Formula & Space group & Case & Theory & Remark & Surface energy per unit area [J/m²] \\
\hline
Ti2BN & Cmcm & (001) surface, 9.0 Å film & PET-MAD-S 1.6 (machine-learned potential) & - & 3.24 \\
CuGeSiP3 & Cm & (010) surface, 5.6 Å film & r²SCAN & - & 0.91 \\
Na2CN2 & C2/m & (100) surface, 14.2 Å film & rev-vdW-DF2 & doubtful: it includes the strain energy of another functional's geometry & 0.73 \\
InAl4AsSb4 & R3m & (11-20) surface, 8.7 Å film & HISS & doubtful: it includes the strain energy of another functional's geometry & 0.60 \\
(10-10)-oriented CdCaCs2I6 surface & #164 & 21.4-Å-thick slab & LDA & doubtful: it includes the strain energy of another functional's geometry & 0.10 \\
BaLa3 & P4/mmm & (110) surface, 5.2 Å film & r2SCAN+SOC & - & 0.55 \\
(001)-oriented CoPSe surface & #198 & 5.5-Å-thick slab & r²SCAN & - & 0.53 \\
(11-20)-oriented Sn4NiCo surface & #166 & 8.7-Å-thick slab & HSE & doubtful: it includes the strain energy of another functional's geometry & 0.90 \\
(001)-oriented CaLiSb surface & #62 & 12.3-Å-thick slab & WC & - & 0.87 \\
YScRhPt & P4mm & (110) surface, 11.7 Å film & HSE & doubtful: it includes the strain energy of another functional's geometry & 1.17 \\
(11-20)-oriented BiKSTe surface & #160 & 6.4-Å-thick slab & SG4 & doubtful: it includes the strain energy of another functional's geometry & 0.46 \\
(110)-oriented Zr2AsN surface & #123 & 7.6-Å-thick slab & rev-vdW-DF2 & doubtful: it includes the strain energy of another functional's geometry & 0.21 \\